First-principles data

| formula | symmetry | theory | remark | formation energy referenced to the P-3m1 phases of Al2Ni and Al2Co [meV/atom] |
|---|---|---|---|---|
| Al6Co2Ni | P-31m, #162 | AM05 | doubtful: it includes the strain energy of another functional's geometry | 5.922 |